DFT results

clean W(110), reaction SiH(NMe2)3 → Si(NMe2)3* + H* (SiH(NMe2)3 = tris(dimethylamino)silane) at a full inhibitor layer of (dimethylamino)trimethylsilane (bound by SiMe3(NMe2) → SiC5H14N* + ½ H2; 2.0 per nm²), cell footprint 1.48 nm², gas pressure set to 10 Pa | transition-state theory on optB88-vdW//r2SCAN+rVV10 (remark: not checked against measurements; from a constrained structure, not a true saddle; with estimated vibrations) | activation energy of the reaction from the adsorbed state, from the local Arrhenius slope at 250 °C 1.79 eV | log10 of the forward rate constant from the adsorbed state (s⁻¹) at 250 °C -7.0 | log10 of the reaction probability at 250 °C -18.1
C2H6(ads) on PtSi(011) (b < a < c setting) with outermost Si layer | rev-vdW-DF2 (remark: this method missed its lab check on binding energies) | G_ads (harmonic), 10 Pa, 200 °C 0.71 eV | G_ads (harmonic), 10 Pa, 300 °C 0.89 eV | G_ads (harmonic), 10 Pa, 400 °C 1.07 eV
the Σ51 (117)[1-10] symmetric tilt grain boundary in rock-salt TiN | r2SCAN (remark: not checked against measurements) | GBE 2.409 J/m^2 | excess volume per area, ΔV/A 1.14 angstrom
polar orthorhombic (Pca21) Hf0.5Zr0.5O2, (011) film at +1% biaxial strain, one quasi-random Hf16Zr16O64 cell, single domain, axis 1 the long one and 3 along the polarization as counted from fluorite | r2SCAN+rVV10 | electronic (clamped-ion) part of the piezoelectric coefficient e33 0.63 C/m2 | e33^int -2.21 C/m2 | C33 (clamped-ion) 427 GPa
sphalerite SeZn, vacancy-H pair (V(Se)–H(i)), charge +1, C2v symmetry, local vibrational mode: the 2nd highest of 3, a bend or wag of H across its bonds to Zn and Zn | r2SCAN | change in harmonic wavenumber upon deuteration at the defect's H site -221.7 cm^-1 | H/D wavenumber ratio in the harmonic approximation on deuteration of the defect 1.404
quartz (O2Si) in P3221, Pt at the Si position (Pt(Si)), most stable geometry for each charge state | HSE06 (remark: the spin is unsure; the supercell may bias an open shell's anisotropy; not checked against measurements) | min eig(P_ij), elastic dipole tensor, q = +1, E_F − E_VBM = 0 (positive for expansion) -7.4 eV | P_2 (principal elastic dipole components ordered P_1 ≤ P_2 ≤ P_3, positive = expansive), q = +1, E_F = E_VBM 0.9 eV | largest elastic dipole eigenvalue at charge +1, Fermi energy at the valence-band maximum (positive if the lattice expands) 6.2 eV
P4mm KNbO3(001) ferroelectric capacitor with NiO2-terminated LaNiO3(001) top and bottom electrodes in short circuit, 17 cation planes thick, ending in KO, cubic perovskite LaNiO3 strained to fit the film, abrupt single-domain model, at the interface that the polarization points toward | r2SCAN+rVV10 (remark: not checked against measurements) | areal number density of film O to electrode Ni contacts 6.3 per nm² | closest O(film)···Ni(electrode) contact 1.85 angstrom | interatomic distance averaged over O(film)···Ni(electrode) contacts 1.85 angstrom | areal number density of film K to electrode O contacts 25.4 per nm² | closest K(film)···O(electrode) contact 2.81 angstrom | interatomic distance averaged over K(film)···O(electrode) contacts 2.81 angstrom
gas-phase reaction GeFCl3 → GeFCl2 + Cl | ωB97M-V//PBE0-D3(BJ) | enthalpy of bond dissociation at 298 K 374.6 kJ/mol | Gibbs free energy of reaction at 298 K and 1 bar 330 kJ/mol | Gibbs free energy of reaction at 500 K and 1 bar 299 kJ/mol | Gibbs free energy of reaction at 700 K and 1 bar 269 kJ/mol
NiF2(110), reaction Ni* + 2 F* + 2 Hacac(g) → Ni vacancy + Ni(acac)2(g) + 2 HF(g) at a top Ni atom (originally bonded to 5 F), 1.20 nm² cell | rev-vdW-DF2//r2SCAN+rVV10 (remark: r2SCAN+rVV10 missed its lab check on which materials etch; another spin state is close in energy) | overall reaction energy, normalized per atom removed 2.07 eV
amorphous In-Zn-O with In:Zn = 1:3, Zn atom (bonded to 4 O; 3.27 Å from the defect) at interstitial H (charge -1; as H on metal; nearest metals Zn at 1.6 Å, Zn at 1.7 Å, In at 2.7 Å, Zn at 2.7 Å and In at 2.8 Å) | r2SCAN (remark: not checked against measurements; a learned potential made the glass; usually not the lowest form at this charge; without the cell's charged background, about 0.2 eV higher per unit of positive charge; with the core hole its sign may differ) | Zn 1s XPS binding energy shift (initial-state approximation) referenced to the mean of all Zn sites in the defect-free film 0.46 eV | initial-state zinc 1s core-electron binding energy minus that of the same atom without the defect 0.04 eV
MoO2Br2(ads) on Mo3Si(110) with Si termination | rev-vdW-DF2 | d_Mo–O of the adsorbed species 2.06 angstrom
charge-compensated Sc-doped tetragonal Hf0.5Zr0.5O2 (P42/nmc) with Sc on 18.8% of cation sites and vacancies on 4.69% of O sites, cell and ions relaxed to zero stress, single Hf13Zr13Sc6O61 SQS cell | HSE06 on r2SCAN+rVV10 geometries (remark: not checked against measurements; the tetragonal cell is distorted, and is tetragonal only on average; nearer to cubic than to tetragonal) | theoretical band-gap energy (counting any defect levels) 5.59 eV
aqueous [MoF5(H2O)], octahedral, doublet | ωB97M-V/SMD//B3LYP-D4 with no outer waters | HOMO eigenvalue -10.287 eV | E(LUMO) (may correspond to a diffuse state) -2.195 eV | gas-to-solution transfer energy (continuum solvent model) -82.9 kJ/mol | magnitude of the dipole moment 8.94 D
aqueous cleavage of the Si-O bond of Si(OH)2-O in the ring Si(OH)2O(SiH2O)4 (a cluster model of SiO2) by H3PO4, microsolvated by 3 extra waters, 1 mol/L etchant, associative route | ωB97M-V/SMD//B3LYP-D4 (remark: this method missed its lab check) | Gibbs free energy of association of the separated reactants into the reactant complex at 25 °C 6.8 kJ/mol | G_rel of the 1st intermediate (adduct, T = 25 °C, referenced to separated reactants) 53.5 kJ/mol | Gibbs energy ΔG of transition state 2 (transfer of hydrogen) relative to the infinitely separated reactants at 25 °C 64.5 kJ/mol | relative Gibbs energy of the adduct INT2 (25 °C, separated reactants as zero) 57.0 kJ/mol | TS3 free energy vs. free reactants (Si-O bond rupture, 25 °C) 60.1 kJ/mol | free energy of the product complex with respect to the isolated reactants at 25 °C 20.5 kJ/mol
the reaction IrO(CH2CHCH2)* → IrO* + CH2CHCH2* on Ir(211) | harmonic transition-state theory on optB88-vdW//rev-vdW-DF2 (remark: the same calculation in rev-vdW-DF2 missed its lab check on barriers) | log10(k_f/s⁻¹) at 200 °C 10.1 | log10(k_f/s⁻¹) at 300 °C 10.6 | log10(k_f/s⁻¹) at 400 °C 11.0 | base-10 logarithm of the per-site reverse rate constant in s⁻¹ at 300 °C and unit coverages 1.2
dissociative electron attachment to gas-phase MnBr3 yielding Br⁻ and MnBr2 | PBE0-D3(BJ)//ωB97X-D3(BJ) (remark: not checked against measurements) | reaction threshold energy from thermochemistry at 0 K -2.00 eV
amorphous Ga-Zn-O with Ga:Zn = 1:5, Zn atom (bonded to 4 O; to 3 O without the defect; 3.63 Å from the defect) at an O vacancy holding one H (charge -1; as H on metal; the missing O was bonded to 4 Zn; nearest metals Zn at 1.8 Å, Zn at 1.8 Å, Zn at 2.2 Å, Zn at 2.7 Å and Zn at 3.3 Å) | LAK on r2SCAN geometries (remark: such values missed their lab check; a learned potential made the glass; metals trap two of the electrons, and in HSE06 such forms are almost never as stable as charge +1) | nuclear quadrupole coupling constant C_Q of ⁶⁷Zn 22.2 MHz
P at the (21-31) twin boundary in hcp Ru, interstitial, 3.21 solute atoms per nm² | r2SCAN | minimum P-Ru distance 2.24 angstrom | Bader partial charge on the P solute -0.18 e | additional expansion perpendicular to the boundary plane vs. the clean boundary 0.27 angstrom
Ce-doped m-HfO2 (P21/c), 6.25 cat% Ce, -1% biaxial strain relative to the polar phase's (111) plane, lowest-energy orientation for this phase, one Hf30Ce2O64 SQS cell | PBEsol (remark: not checked against measurements; the monoclinic phase is strongly distorted) | mean static dielectric constant at fixed strain 25.9 | strain-clamped static permittivity along the film normal, long axis at ~55° and twofold axis at ~55° to the normal, normal within its acute angle 23.8 | ε_∞ (mean) 5.11 | smallest principal component of the clamped static dielectric tensor 17.0 | intermediate principal value of the clamped static dielectric tensor 23.7 | largest principal static dielectric constant at fixed strain 37.1
Si(001)(2×1)-H, band of the antisymmetric stretch of H bonded to two Si (one mode per cell) at the reacting site after the step H* + H* → H2(g) (with both atoms from the first of two neighbouring top atoms that aren't dimerised (SiH-H and SiH-H); each site atom also has an outer H), A_cell = 2.4 nm² | PBEsol (remark: not checked against measurements; the product may have lower forms; rough, from few k-points) | IR intensity per cell summed over both in-plane directions 920 km/mol
CO2* → CO* + O* on Mo(110) | harmonic transition-state theory on rev-vdW-DF2 (remark: this method missed its lab check on barriers) | log10(k_f/s⁻¹) at 200 °C 11.0 | log10(k_f/s⁻¹) at 300 °C 11.4 | log10(k_f/s⁻¹) at 400 °C 11.8 | base-10 logarithm of the per-site reverse rate constant in s⁻¹ at 300 °C and unit coverages -2.7 | log10 of the reactive sticking coefficient at 300 °C 0.0
m-HfO2, As at the O position (As(O)), O site surrounded by 3 Hf atoms averaging 2.08 Å away, m_tot(q = +3) = 0 μB, m_tot(q = +2) = 1 μB, q = +3 not in its ground-state configuration | HSE06 (remark: it has rearranged away from the named sites; one charge is never the lowest (negative U); such values missed their lab check) | Franck–Condon relaxation energy in charge state +3 after a vertical transition from charge state +2 1.46 eV | mean number of phonons emitted (Huang–Rhys factor) on relaxing in charge state +3 from the charge +2 geometry 37 | effective vibrational quantum ħΩ at charge +3 along the generalized coordinate Q between charge states +3 and +2 35 meV | Franck–Condon relaxation energy in charge state +2 after a vertical transition from charge state +3 1.79 eV | mean number of phonons emitted (Huang–Rhys factor) on relaxing in charge state +2 from the charge +3 geometry 67 | effective vibrational quantum ħΩ at charge +2 along the generalized coordinate Q between charge states +3 and +2 24 meV
addition MoO2F2(g) + CH3OH(g) → MoO(CH3O)(OH)F2(g) | transition-state theory with Eckart tunneling on ωB97M-V//ωB97X-D3(BJ) (remark: not checked against measurements; may be far slower at low pressure) | log10 of the per-collision reaction probability at 100 °C in the high-pressure limit -11.4 | log10 of the per-collision reaction probability at 200 °C in the high-pressure limit -10.2 | log10 of the per-collision reaction probability at 300 °C in the high-pressure limit -9.4 | log10 of the per-collision reaction probability at 400 °C in the high-pressure limit -8.8
zinc blende AsIn, interstitial Pt atom (Pt(i)) | HSE06 | nearest-neighbor Pt-As distance (charge state +1) 2.51 angstrom | nearest-neighbor Pt-As distance (charge state 0) 2.55 angstrom
bixbyite In2O3, N-H pair (N(O)–H(i)), charge +1, spin 1/2, about C1 symmetry, nucleus: In with 5 O at 2.14 to 2.32 Å and 1 N at 2.15 Å, 2.15 Å from the atom with the most spin | HSE06 (remark: this charge is never the stable one) | ∫(ρ↑ − ρ↓) dV over the atom's Voronoi cell -0.005 electrons | net s-electron spin within the atom's projector augmented-wave sphere -0.008 electrons | net p-electron spin within the atom's projector augmented-wave sphere -0.006 electrons | N_d↑ − N_d↓ in the atom's PAW sphere 0.002 electrons
amorphous InGaZnO_x (In/Ga/Zn molar ratio 5/1/3), O atom (bonded to 2 In and 2 Zn; 3.04 Å from the defect) at an O vacancy (charge 0; the missing O was bonded to 2 In and 2 Zn; nearest metals Zn at 1.7 Å, Zn at 1.8 Å, In at 2.4 Å, In at 2.7 Å and Zn at 2.7 Å) | HSE06 on r2SCAN geometries (remark: such values missed their lab check; a learned potential made the glass) | NQCC C_Q for ¹⁷O -2.14 MHz
isolated neutral Al–Tc diatomic system, b = 0 trajectory on the lowest electronic state found, as a function of relative translational energy | scalar-relativistic LDA (remark: not checked against measurements) | distance of closest approach r_0 at E = 1000 eV 0.511 angstrom | distance of closest approach r_0 at E = 3000 eV 0.3415 angstrom
Al7BN8 in Cm, Ga at the B position (Ga(B)), ordered phase of the alloy | DD-RSH-CAM (remark: this charge state isn't settled) | nearest-neighbor Ga-N distance (charge state 0) 1.95 angstrom | Ga displacement from the ideal lattice site, charge state 0 0.06 angstrom | nearest-neighbor Ga-N distance (charge state -2) 1.95 angstrom | Ga displacement from the ideal lattice site, charge state -2 0.05 angstrom
GaInO4Zn in P2/m, interstitial N atom (N(i)), Ga and Zn ordered in rows, charge +3, C1 symmetry, local vibrational mode: the 3rd highest of 3 found about its light atoms | r2SCAN (remark: its lab check passed, but had no case like this; further local modes may be missing) | harmonic wavenumber 883 cm^-1 | ν̃_harm (¹⁴N → ¹⁵N at the defect's N) 879 cm^-1
Ni(111) slab with a CH adsorbate layer, lateral cell area: 0.85 nm² | r2SCAN+rVV10//rev-vdW-DF2 (remark: not checked against measurements; its magnetic state may differ from rev-vdW-DF2's) | mean formation energy per adsorbate at 4.7 per nm², against CH4(g) and H2(g) 1.18 eV | mean formation energy per adsorbate at 16.5 per nm², against CH4(g) and H2(g) 1.77 eV | mean formation energy per adsorbate at 18.9 per nm², against CH4(g) and H2(g) 1.93 eV
amorphous In-Ga-Zn oxide (In:Ga:Zn = 3:2:1), Zn atom (neighbours O at 2.00, 2.02, 2.02, 2.08 and 2.25 Å; nearest metal Zn at 2.97 Å; 2.31 Å from the defect) at interstitial H (charge 0; as H on metal; nearest metals Zn at 1.7 Å, Zn at 2.3 Å, Ga at 2.9 Å, Ga at 3.2 Å and Ga at 3.3 Å) | LAK on r2SCAN geometries (remark: a learned potential made the glass; the structure isn't a minimum in HSE06; the isotropic part lacks core polarization; this form is never the stable one in HSE06) | ⁶⁷Zn Fermi contact coupling constant -8.9 MHz | zinc-67 principal hyperfine parameter A of smallest magnitude -5.8 MHz | intermediate-magnitude principal value of the ⁶⁷Zn hyperfine tensor -10.2 MHz | largest-magnitude principal component of the zinc-67 hyperfine interaction -10.6 MHz
anatase TiO2 with 2 Y for Ti and 2 interstitial H in 8 formula units, lowest arrangement found, stress-free, space group P1 | r2SCAN+rVV10 (remark: not checked against measurements; the anatase cell is partly reconstructed) | Y effective coordination number 6.6 | maximum yttrium offset with respect to its site in the ideal structure 0.69 angstrom | maximum oxygen offset with respect to its site in the ideal structure 1.08 angstrom | average bond length d_av of H 1.040 angstrom | length of the shortest bond to any hydrogen atom 0.993 angstrom | H effective coordination number 1.1